{"compound": "Y2CdTe (yttrium cadmium telluride)", "space_group": "No. 63", "method": "r2SCAN meta-GGA", "formation energy [eV per atom]": -0.96}
{"compound": "rhombohedral BiAlO3", "space_group": "R3c", "method": "r²SCAN+rVV10", "magnetic moment [μB per atom]": 0.00}
{"compound": "Mg4NiO4(OH)2", "space_group": "No. 164", "method": "r²SCAN+U+rVV10", "shear modulus [GPa]": 66, "Young's modulus [GPa]": 163}
{"compound": "Gd-Mg-Ir compound Gd2MgIr2", "space_group": "No. 127", "method": "r2SCAN meta-GGA", "magnetic moment [μB per atom]": 0.00}
{"compound": "Fe-Ga-Al compound Fe10GaAl5", "space_group": "No. 97", "method": "r2SCAN meta-GGA", "remark": "the magnetic order is undecided", "largest atomic moment [μB]": 2.68, "magnetisation [T]": 1.37, "size of the spin polarisation at Fermi level [%]": 34, "lead of parallel spins over the best other order [meV per magnetic atom]": 3}
{"compound": "InTi3N2 (indium titanium nitride)", "space_group": "No. 194", "system": "(10-10) facet", "method": "r2SCAN meta-GGA", "remark": "on (10−10), next to Ti", "barrier to splitting adsorbed NH3 in r2SCAN [eV]": 0.91, "energy of NH3's fragments side by side in r2SCAN [eV]": -1.67, "transition-state energy for splitting NH3 in r2SCAN [eV]": -0.016}
{"compound": "Cu2Ga2TeS3", "space_group": "No. 5", "method": "r2SCAN meta-GGA", "density [g/cm³]": 4.95, "energy above competing phases [meV/atom]": 42, "cohesive energy [eV/atom]": 3.65}
{"compound": "α-Fe2O3", "space_group": "R-3c", "method": "r2SCAN meta-GGA", "calculated band gap [eV]": 1.52, "experiment": "band gap = 2.3 eV"}
{"compound": "Li-Pd compound LiPd", "space_group": "No. 187", "system": "(20-23) facet", "method": "r2SCAN meta-GGA", "surface energy [J/m²]": 1.22}
{"compound": "Sc5HfN6 (scandium hafnium nitride)", "space_group": "No. 12", "system": "neutral missing N atom (v_N)", "method": "r2SCAN meta-GGA", "change of the net moment by a vacancy [μB]": 0.00}
{"compound": "PtBe8Sn3Si4As16", "space_group": "I-4", "method": "HSE06 hybrid DFT", "calculated band gap [eV]": 0.00}
{"compound": "Ti-Mo compound TiMo4", "space_group": "No. 166", "method": "r2SCAN meta-GGA", "density [g/cm³]": 9.19, "energy above competing phases [meV/atom]": -13, "cohesive energy [eV/atom]": 5.58, "states at Fermi level [per eV per atom]": 0.46}
{"compound": "Sc-Hf compound ScHf", "space_group": "No. 51", "method": "r2SCAN meta-GGA", "magnetic moment [μB per atom]": 0.00}
{"compound": "Ba16Co15FeO48 (barium cobalt iron oxide)", "space_group": "No. 1", "method": "r²SCAN+U", "remark": "the magnetic order is undecided", "largest atomic moment [μB]": 2.57, "magnetisation [T]": 0.01, "lead of parallel spins over the best other order [meV per magnetic atom]": -4}
{"compound": "Ni9O10 (nickel oxide)", "space_group": "No. 2", "method": "r2SCAN meta-GGA", "elongation of the equilibrium shape": 1.02, "flatness of the equilibrium shape": 1.094, "share of the equilibrium shape on its main form of face [%]": 35, "mean surface energy of the equilibrium shape [J/m²]": 1.09, "formation energy of a 5 nm particle [eV per atom]": -1.034, "sphericity of the equilibrium shape": 0.82}
{"compound": "Al54AsN53", "space_group": "R3", "method": "HSE06 hybrid DFT", "calculated band gap [eV]": 4.55}
{"compound": "walstromite (BaCa2Si3O9)", "method": "HSE06 hybrid DFT", "magnetic moment [μB per atom]": 0.00}
{"compound": "antiperovskite Dy3InN (100) surface", "method": "r2SCAN meta-GGA", "surface energy [J/m²]": 1.22}
{"compound": "Ni16GeP5", "space_group": "No. 2", "method": "r2SCAN meta-GGA", "volume [Å³ per atom]": 10.7}
{"compound": "CaB2C2", "space_group": "No. 140", "method": "r2SCAN meta-GGA", "formation energy [eV per atom]": -0.43}
{"compound": "YMoN3 (yttrium molybdenum nitride)", "space_group": "No. 15", "method": "r2SCAN meta-GGA", "magnetic moment [μB per atom]": 0.00}
{"compound": "CuHgSe2 (copper mercury selenide)", "space_group": "No. 122", "method": "r²SCAN+rVV10", "surface energy of the lowest termination of (001) [J/m²]": 0.417}
{"compound": "Mg5Al7O16 (magnesium aluminum oxide)", "space_group": "No. 10", "method": "r²SCAN+rVV10", "bulk modulus [GPa]": 191}
{"compound": "LiGd4Pd2Sb", "space_group": "I4/mcm", "system": "(101) surface", "method": "r2SCAN meta-GGA", "surface energy [J/m²]": 1.05}
{"compound": "Ga2BiTe (gallium bismuth telluride)", "space_group": "No. 123", "method": "r²SCAN+rVV10", "density [g/cm³]": 7.82, "energy above competing phases [meV/atom]": 161, "cohesive energy [eV/atom]": 2.83, "states at Fermi level [per eV per atom]": 0.36}
{"compound": "Mg-Pt-Al compound MgPt2Al", "space_group": "No. 225", "system": "(331) facet", "method": "r2SCAN meta-GGA", "work function [eV]": 4.27}
{"compound": "HfTa3C2 (hafnium tantalum carbide)", "space_group": "No. 164", "system": "(10-12) facet", "method": "r2SCAN meta-GGA", "surface energy [J/m²]": 2.95}
{"compound": "BaNi4O8", "space_group": "P-1", "method": "r²SCAN+U", "shear modulus [GPa]": 42, "Young's modulus [GPa]": 110}
{"compound": "MgTe2O5", "space_group": "No. 60", "method": "r²SCAN, averaged at 300 K, over all directions", "mean hole mass [mₑ]": 0.68}
{"compound": "YSc2Te (yttrium scandium telluride)", "space_group": "No. 63", "method": "GGA-PBEsol", "volume [Å³ per atom]": 24.6}
{"compound": "Pd3Ge (palladium germanide)", "space_group": "No. 140", "system": "(101) facet", "method": "RPBE", "work function [eV]": 4.65}
{"compound": "In2GaP3 (indium gallium phosphide)", "space_group": "No. 119", "method": "HSE06 hybrid DFT", "calculated least direct gap [eV]": 1.59, "calculated band gap with spin-orbit coupling [eV]": 1.55}